Computed values

Co-Rh-Ga compound CoRh3Ga2 (P4/mmm); DFT-r2SCAN; position of the reflectivity dip 690 nm; R_min at the reflectivity dip 50 %
La-Y-Ag compound La2YAg2 (P4/mbm); DFT-r2SCAN; position of the reflectivity dip 420 nm; R_min at the reflectivity dip 38 %
lanthanum nickel arsenide LaNiAs2 (I-4m2); DFT-r2SCAN; position of the reflectivity dip 430 nm; R_min at the reflectivity dip 37 %
scandium tantalum phosphide ScTaP2 (R3m); DFT-r2SCAN; position of the reflectivity dip 450 nm; R_min at the reflectivity dip 40 %
Sc-Fe-Ir compound Sc2Fe3Ir (P63/mmc); DFT-r2SCAN; position of the reflectivity dip 450 nm; R_min at the reflectivity dip 48 %
Ni2Sn3 (P63/mmc); DFT-r2SCAN; position of the reflectivity dip 390 nm; R_min at the reflectivity dip 50 %
hafnium niobium carbide HfNbC2 (R-3m); DFT-r2SCAN; position of the reflectivity dip 600 nm; R_min at the reflectivity dip 28 %
ordered W0.25Mo0.75Cr (Pmmm); DFT-r2SCAN; position of the reflectivity dip 430 nm; R_min at the reflectivity dip 57 %